First-principles data

* amorphous SiO2 surface carrying 4.1 × 10¹⁴ OH/cm², band of the O-H stretch of hydrogen-bonded OH bonded to Si (one mode per cell) at the reacting site before the step O-H* + O-HfBr3* → (O)2HfBr2* + HBr (earlier: HfBr4 binds at O-H and loses Br as HBr), computational cell 1.5 nm² in area: r2SCAN+rVV10 (remark: such values missed their lab check in r2SCAN+rVV10; one small patch, and a learned potential made the glass; rough for a hydrogen-bonded group) anharmonic wavenumber (Morse estimate) 3281 cm-1